First-principles data

formula; space group; method; effective mass of conduction electrons within the a–b plane [m₀]; effective electron mass in the c direction [m₀]
Cs4GeBr6; R-3c; r2SCAN+rVV10; 1.4; 2.4
RuNb₃(PO₄)₆; R3; r2SCAN meta-GGA; 43; 19